DFT results

* Hf$_3$Os$_2$Pd$_2$ [No. 139]: r²SCAN enthalpy of formation -0.8 eV per atom
* Hf$_{21}$Te$_6$Se$_8$ [No. 44], treated as non-magnetic: r²SCAN+rVV10 enthalpy of formation -0.9 eV per atom
* ScTaO$_4$ [No. 113]: r²SCAN enthalpy of formation -3.5 eV per atom
* Na$_7$ZnAlSi$_3$O$_{12}$ [No. 1]: r²SCAN enthalpy of formation -2.5 eV per atom
* RbNaAl$_2$Se$_4$ [No. 5]: r²SCAN+rVV10 enthalpy of formation -1.2 eV per atom
* Ta$_2$W$_7$ [No. 229], treated as non-magnetic: r²SCAN enthalpy of formation -0.1 eV per atom
* SrCeGd$_{11}$Cu$_3$O$_{24}$ [No. 2]: HSE enthalpy of formation -2.9 eV per atom
* BaSrCa$_2$F$_8$ [No. 139]: r²SCAN enthalpy of formation -4.2 eV per atom